{"compound": "AgAu2", "space_group": "Fddd, orthorhombic", "method": "HISS", "DOS within ~0.4 eV of EF [states/eV per atom]": 0.238}
{"compound": "Ba2Au2Sn", "space_group": "Immm", "method": "DFT (PBEsol)", "remark": "without LO-TO splitting", "highest Γ-point phonon frequency [cm⁻¹]": 108}
{"compound": "silicon sesquitelluride", "system": "aluminum at the silicon position (4-fold site) in a sheet, site fraction 1/16", "method": "DFT (r2SCAN)", "substitution energy E_sub [eV]": -0.47}
{"compound": "Pt2FeTa", "space_group": "I4/mmm, tetragonal", "method": "PBEsol+DMFT", "maximum long-time d-shell magnetic moment in the paramagnetic phase [μ_B]": 2.074, "maximum instantaneous local moment of a d shell [μ_B]": 2.453}
{"compound": "Mo2W3S5Se5", "space_group": "Cm, monoclinic", "system": "neutral sulfur vacancy (site 1 of 5), 30-atom cell, chemical potentials of the pure elements", "method": "rVV10", "ΔEf [eV]": 3.10}
{"compound": "Na2TlAs", "space_group": "P21/m", "system": "(010) surface, 9.1 Å film", "method": "DFT (LDA)", "CBM depth below vacuum [eV]": 2.95}
{"compound": "B4P2AsSb", "space_group": "P-4m2, tetragonal", "system": "neutral interstitial phosphorus, 32-site supercell", "method": "MS1", "net spin magnetic moment per cell [μ_B]": 1, "largest local spin magnetic moment μ_spin [μ_B]": 0.234}
{"compound": "AuCu3-type YSn3", "space_group": "Pm-3m", "system": "(111) surface, 10.7 Å film", "method": "DFT (LDA)", "remark": "doubtful: it includes the strain energy of another functional's geometry", "surface energy γ [J/m²]": 0.63}